{"compound": "amorphous HfO2 with 6.7 OH per nm²", "system": "Ge2H6 adsorbed, 1.19 nm² cell", "method": "r²SCAN+rVV10", "remark": "one patch of a glass that a learned potential made", "change in the cell's dipole moment on adsorption (positive if its positive end points outward) [e Å]": 0.05, "zero-point correction to the adsorption energy [eV]": 0.02, "harmonic entropy of adsorption (250 °C, 1 bar) [J/(mol K)]": -141}